Calculated properties

With PET-OMat-S (machine-learned potential), we obtain for LiVPtZn (space group F4̄3m, No. 216) a longitudinal speed of sound in a polycrystal of 4.882 km/s, a transverse speed of sound in a polycrystal of 2.442 km/s and an elastic Debye temperature of 341.9 K.
With SevenNet-0+D3(BJ) (machine-learned potential), we obtain for In2GaBNP3 (space group P1) (+2% biaxial strain in the (010) plane) an energy relative to the unstrained cell of 4.899 meV/atom and a mean in-plane stress, positive in tension of 2.267 GPa.
With MACE-MPA-0 (machine-learned potential), we obtain for Zr2MnCu (space group Immm) (+1.5% biaxial strain in the (001) plane) a volume of 17.3 Å³/atom.
With SevenNet-0 (machine-learned potential), we obtain for InSc₃O₆ (space group Cm, No. 8) (remark: without LO-TO splitting) a top optical phonon of 637 cm-1.
Calculations on ScGa₂ (space group Cmcm, No. 63) with r2SCAN yield a computed band gap of 0.00 eV.
Calculations on RuNi2Cu2Al5 (space group P4mm) with PBEsol yield an elastic constant C33 of 248.4 GPa, an elastic constant C44 of 109.6 GPa, a Poisson's ratio (Hill average) of 0.277, a longitudinal speed of sound in a polycrystal of 6.564 km/s, a transverse speed of sound in a polycrystal of 3.645 km/s and an elastic Debye temperature of 520.7 K.
With r2SCAN, we obtain for Na2ScAsSe2S2 (space group P2/m) a hole mass (harmonic mean over directions) of 0.409 m_e.
With HISS+SOC, we obtain for MgHgZn₂Se₂S₂ (space group Cm, No. 8) a computed smallest direct gap of 2.321 eV.
Calculations on Pb₂Cd₂S₃Se (space group R3m, No. 160) (on the lattice of Pb2Zn2S3Se) with PBEsol yield a mean distance to the nearest neighbour of 2.708 Å and a mean distance from the Cd site to its 6 nearest neighbours of 2.669 Å.
With PBEsol, we obtain for TaRh (space group Pmma, No. 51) a transverse speed of sound in a polycrystal of 2.343 km/s and an elastic Debye temperature of 315.5 K.
With PBEsol, we obtain for Cd6SSe2Te3 (space group Pmm2) (remark: without LO-TO splitting) a top optical phonon of 260 cm-1.
Calculations on Ta₅Ni (space group Cmmm, No. 65) with EAM (force field) yield an elastic Debye temperature of 225.0 K.